* Ru (space group P6<sub>3</sub>/mmc), cleavage through a sheet of Ga on Ru sites in the (0001) plane, 3.95 Ga per nm² or 1 per 4 primitive cells of the plane, neutral cell, cut between atomic planes 2.13 Å apart: r2SCAN meta-GGA (remark: this method missed its lab check; r2SCAN probably overstates the clean faces' magnetism) relaxed ΔW<sub>sep</sub> per Ga atom (bulk-to-surface E<sub>seg</sub>, negative if embrittling) -1.34 eV, relative change in relaxed W<sub>sep</sub> vs. the pure crystal -14.8 %